First-principles data

| Compound | Symmetry | System | Method | Energy relative to the unstrained cell [meV/atom] | Mean in-plane stress, positive in tension [GPa] |
|---|---|---|---|---|---|
| BeCdSSe | No. 31 | +2.4% isotropic strain within the (001) plane | r2SCAN | 9.849 | 3.053 |